DFT results

a-SiO2 covered by GaIn; r2SCAN with HSE06 band edges (remark: a learned potential made the glass; doubtful); hole barrier: 5.172 eV
Amm2 BaTiO3(010) on P21/m Bi2In4S9(001); r2SCAN+rVV10; work of separation: 1.04 J/m²; shortest distance across: 2.19 Å; interface dipole: -1.18 eV
ZnTe/Hg0.625Zn0.0625Cd0.3125Se on GaSb(001); HSE06+SOC; electron barrier from the first layer into the second: -2.004 eV; hole barrier from the first layer into the second: 0.376 eV; calculated first layer's gap: 1.959 eV; calculated second layer's gap: 0.331 eV
Ti2AlN(10-10) (P63/mmc)/GaN(10-10) (P63mc) stack; r2SCAN+rVV10 with HSE06 band edges (remark: this method failed a lab check: a barrier's change between two metals on one substrate); electron barrier: 1.02 eV; hole barrier: 2.18 eV
a-Hf0.5Ti0.5O1.71N0.19 on a GaN substrate; r²SCAN (remark: a learned potential made the glass); insulator density: 6.417 g/cm³; insulator's optical permittivity: 4.848
NbPd3(101) (I4/mmm)/CaPtO3(010) (Cmcm) junction; r2SCAN+rVV10 (remark: this method failed a lab check: work of separation); work of separation: 5.72 J/m²
SrS2(112) (I4/mcm)/Ga2AsP(001) (P-4m2) [zincblende (100)] junction; r2SCAN+rVV10; work of separation: 0.97 J/m²; shortest distance across: 2.30 Å; interface dipole: -1.14 eV
In_Si at the MoSi2(110)/Si(111) interface, 0.49×10¹⁴ per cm²; r²SCAN (remark: an idealized interface; this method failed its lab check); shift of the electron barrier (doped less clean): 0.01 eV
ErH2 contact on Si(110); r²SCAN; interface energy: 0.92 J/m²
Ta2Ni contact on GaP(100); r2SCAN with HSE06 band edges (remark: this method failed its lab check); electron barrier: 1.17 eV; hole barrier: 1.06 eV
Pca21 ZrO2(100) on Pbca HfO2(010); r2SCAN+rVV10 with HSE06 band edges; valence offset (film less substrate): 0.33 eV; conduction offset (film less substrate): -0.18 eV
Nb5Si3 on Si(001), with segregated Sc; r2SCAN with HSE06 band edges (remark: this method failed its lab check); electron barrier: 0.31 eV; hole barrier: 0.81 eV
a-Ta0.9Ti0.1O2.45 on a GaN substrate; r²SCAN (remark: a learned potential made the glass); insulator density: 6.625 g/cm³; insulator's optical permittivity: 4.075
Zn0.125Cd0.875S0.5Te0.5/In0.1875Ga0.8125As0.1875Sb0.8125 on GaSb(110); HSE06+SOC (remark: this method failed a lab check: barrier for electrons); electron barrier from the first layer into the second: 0.024 eV
NbB2(10-11) (P6/mmm)/PtCoO2(01-12) (R-3m) junction; r2SCAN+rVV10; work of separation: 2.23 J/m²; shortest distance across: 1.49 Å; contact potential: -0.67 eV
GaP1−xSbx (x = 0.75)/InxGa1−xP (x = 0.9375) heterojunction grown on In0.9375Ga0.0625P(001); HSE06+SOC; electron barrier from the first layer into the second: -0.461 eV; hole barrier from the first layer into the second: 0.995 eV; calculated first layer's gap: 0.877 eV; calculated second layer's gap: 1.412 eV
Mg contact on ZnO(10-10); r²SCAN; interface energy: -6.41 J/m²
ZnxMg1−xS (x = 0.1875)/MgS1−xSex (x = 0.3125) heterojunction grown on ZnSe(110); HSE06+SOC; electron barrier from the first layer into the second: 0.126 eV; hole barrier from the first layer into the second: -0.250 eV; calculated first layer's gap: 4.116 eV; calculated second layer's gap: 3.992 eV
P63/mmc Nb2GaC(0001) on Fm-3m MgS(100); r2SCAN+rVV10 with HSE06 band edges (remark: this method failed a lab check: a barrier's change between two metals on one substrate); electron barrier: 0.01 eV; hole barrier: 3.82 eV
Ca5Si3 contact on Si(110), with interfacial Ga; r²SCAN; interface energy: 0.43 J/m²
2D heterostructure ZrS3/GaSe; r2SCAN+rVV10 with HSE06 band edges (remark: this method failed a lab check: barrier for holes); hole barrier from the lower sheet into the upper: 0.284 eV
Fm-3m CoSi2(110) on Cmc21 Ca3Ti2O7(100); r2SCAN+rVV10 with HSE06 band edges (remark: this method failed a lab check: a barrier's change between two metals on one substrate); electron barrier: 0.50 eV; hole barrier: 3.53 eV
Nb5Te4(110) (I4/m)/Y2O3(110) (Ia-3) junction; r2SCAN+rVV10; shortest distance across: 2.05 Å; interface dipole: 1.58 eV
Ga in place of Ge at the interface of TiGe2(010) on Ge(001), 1.24×10¹⁴ per cm²; r²SCAN (remark: the contact is strongly strained; an idealized interface; this method failed its lab check); energy relative to the main interface site (in place of Ge, in the interior of Ge): 0.39 eV; energy relative to the main interface site (in place of Ge, in the seventh atomic layer of Ge): 0.36 eV; energy relative to the main interface site (in place of Ge, in the third atomic layer of Ge): 0.18 eV; energy relative to the main interface site (in place of Ge, in the second atomic layer of Ge): 0.00 eV; energy relative to the main interface site (in place of Ge, in the first atomic layer of Ge): 0.07 eV; energy relative to the main interface site (in place of Ge, in the second atomic layer of TiGe2): 0.03 eV